Computed values

With DFT (LDA), we obtain for As4BGaRb6 (C2, no. 5) a calculated bandgap of 0.9 eV.

With AM05, we obtain for Cu4In3Ni4Pd (P3m1, no. 156) a DOS near EF (about ±0.4 eV) of 0.550 states/eV per atom.

Calculations on ordered Hg0.2Zn0.4Cd0.4S0.2Te0.8 (P1, no. 1) (P1 order with 56% unlike pairs) with Stillinger-Weber (force field) yield a shear sound speed (polycrystalline) of 1.883 km s⁻¹ and a Debye temperature from elastic constants of 203.1 K.

With PET-OMAD-S (machine-learned potential), we obtain for CN2Nb3W (Imm2, no. 44) a GH of 145.6 GPa, a VRH Young's modulus of 373.7 GPa, a Poisson's ratio νH in the Hill approximation of 0.284, a polycrystalline longitudinal sound velocity of 6.849 km s⁻¹, a shear sound speed (polycrystalline) of 3.764 km s⁻¹ and a Debye temperature from elastic constants of 551.8 K.

With EAM (force field), we obtain for Mo2W5 (R-3m, no. 166) (on the lattice of Ta2W5) an elastic constant C44 of 140.2 GPa, a Poisson's ratio νH in the Hill approximation of 0.279, a polycrystalline longitudinal sound velocity of 5.266 km s⁻¹, a shear sound speed (polycrystalline) of 2.916 km s⁻¹ and a Debye temperature from elastic constants of 380.8 K.

With DFT (LDA), we obtain for fcc argon (at 1.5 GPa) a conduction-band effective mass of 0.52 m_e. In experiments on Ar (solid, Fm-3m) at ambient pressure, the electron mass is 0.45 m_e (from Wannier series of CH3I impurity, impurity exciton spectra).

Calculations on C2InOTi4 (P-6m2, no. 187) with MACE-MPA-0 (machine-learned potential) yield a wavenumber of the lowest-lying optical phonon at the Brillouin zone centre (negative if imaginary) of 67.24 cm⁻¹.

With DFT-r2SCAN, we obtain for a two-dimensional (2D) nanosheet of chromium(III) oxychloride (-0.5% uniaxial strain in its plane, at right angles to a shortest lattice vector) an in-plane lateral strain of 0.079 %.